Formula & System & Theory & Remark & Energy of reaction for the conversion [eV] \\
\hline
clean SnO$_{2}$(110) (rutile) & reaction Sn* + 2 Al(CH3)3(g) → [2 Al in Sn's place, with 2 CH3 adsorbed]* + Sn(CH3)4(g) at a top Sn atom (originally bonded to 5 O), periodic surface cell, 1.29 nm² in area & rev-vdW-DF2//r²SCAN+rVV10 & not checked against measurements; a state may be metastable; sensitive to the slab's thickness & -7.43 \\
bare amorphous Al2O3 & reaction Al* + SiF4(g) → [1 Si in Al's place, with 1 F adsorbed]* + AlF3(g) at a top Al atom (originally bonded to 3 O), 1.11 nm² cell & HSE06-D3(BJ)//r²SCAN+rVV10 & not checked against measurements; one patch of a glass that a learned potential made & -0.40 \\
clean TiO$_{2}$(110) (rutile) & reaction Ti* + 2 BF3(g) → [2 B in Ti's place, with 2 F adsorbed]* + TiF4(g) at a top Ti atom (originally bonded to 5 O), periodic surface cell, 1.15 nm² in area & r²SCAN+rVV10 & not checked against measurements; sensitive to the slab's thickness; the new atom lies far from the old one's site & -1.25 \\
clean (010) facet of β-Ga$_{2}$O$_{3}$ & reaction Ga* + AlCl3(g) → [1 Al in Ga's place]* + GaCl3(g) at a top Ga atom (originally bonded to 3 O), periodic surface cell, 1.37 nm² in area & ωB97M-V//r²SCAN+rVV10 & not checked against measurements; the surface is metastable, as it has a lower form & -1.15 \\
bare wurtzite ZnO(10-10) & reaction Zn* + Al(C2H5)3(g) → [1 Al in Zn's place, with 1 C2H5 adsorbed]* + Zn(C2H5)2(g) at a top Zn atom (originally bonded to 3 O), 1.34 nm² cell & HSE06-D3(BJ)//r²SCAN+rVV10 & not checked against measurements & -2.86 \\
bare bixbyite Y2O3(111) & reaction Y* + NbCl5(g) → [1 Nb in Y's place, with 2 Cl adsorbed]* + YCl3(g) at a top Y atom (originally bonded to 5 O), 1.94 nm² cell & r²SCAN+rVV10 & not checked against measurements & -4.80 \\
(111)-oriented bixbyite In$_{2}$O$_{3}$ with a clean surface & reaction In* + GeCl4(g) → [1 Ge in In's place, with 1 Cl adsorbed]* + InCl3(g) at a top In atom (originally bonded to 5 O), periodic surface cell, 1.78 nm² in area & HSE06-D3(BJ)//r²SCAN+rVV10 & not checked against measurements & -0.87 \\
Fe$_{2}$O$_{3}$(01$\bar{1}$2) (α phase, bare surface) & reaction Fe* + SiCl4(g) → [1 Si in Fe's place, with 1 Cl adsorbed]* + FeCl3(g) at a top Fe atom (originally bonded to 5 O), periodic surface cell, 1.35 nm² in area & RPBE//r²SCAN+rVV10 & not checked against measurements; a state may be metastable & -0.43 \\
clean hexagonal La$_{2}$O$_{3}$(0001) surface & reaction La* + MoF6(g) → [1 Mo in La's place, with 3 F adsorbed]* + LaF3(g) at a top La atom (originally bonded to 6 O), periodic surface cell, 1.20 nm² in area & RPBE//r²SCAN+rVV10 & not checked against measurements & -4.53 \\
bare m-ZrO$_{2}$($\bar{1}$11) surface & reaction Zr* + WCl6(g) → [1 W in Zr's place, with 2 Cl adsorbed]* + ZrCl4(g) at a top Zr atom (originally bonded to 6 O), periodic surface cell, 1.33 nm² in area & rev-vdW-DF2//r²SCAN+rVV10 & not checked against measurements & -1.89 \\
clean NiO(100) & reaction Ni* + BBr3(g) → [1 B in Ni's place, with 1 Br adsorbed]* + NiBr2(g) at a top Ni atom (originally bonded to 5 O), periodic surface cell, 1.38 nm² in area & rev-vdW-DF2//r²SCAN+rVV10 & not checked against measurements & -1.22 \\
bare amorphous HfO2 & reaction Hf* + 2 AlCl3(g) → [2 Al in Hf's place, with 2 Cl adsorbed]* + HfCl4(g) at a top Hf atom (originally bonded to 5 O), 1.19 nm² cell & r²SCAN+rVV10 & not checked against measurements; one patch of a glass that a learned potential made; the new atom lies far from the old one's site & -3.94 \\